With r2SCAN ΔSCF on r2SCAN+rVV10 geometries, we obtain for a surface W atom (bonded to 10 W, and to N of the adsorbate; level with the adsorbate-free surface's top heavy atom; one of 3 alike) beside the adsorbed product of the step NMe2* → NMe* + CH3* (earlier: NMe2 is adsorbed alone) on bare W(110) (coverage 0.88 per nm²) (remark: its lab check passed, but had no case like this; the product may have lower forms) a core-level W 4f7/2 binding energy (from the Fermi level, calibrated to one measured line) of 31.35 eV, a core-level W 4f7/2 binding-energy shift (relative to the substrate's own line) of -0.04 eV, an initial-state part of the W 4f7/2 shift (relative to the substrate's own line) of 0.12 eV and a final-state (screening) part of the W 4f7/2 shift (relative to the substrate's own line) of -0.16 eV.